Simulation summary

At the r2SCAN on HSE06 geometries level, Y_{Sn} in rutile SnO₂ [P4₂/mnm, tetragonal] (charge 0, spin 1/2, about Cs symmetry, nucleus: Sn with 6 O at 2.06 to 2.08 Å, 4.74 Å from the atom with the most spin, mean of 2 alike) (remark: the isotropic part lacks core polarization) shows an a_iso(¹¹⁹Sn) of 31.7 MHz and an anisotropic ¹¹⁹Sn hyperfine coupling constant b (A∥ = a + 2b) of -0.45 MHz.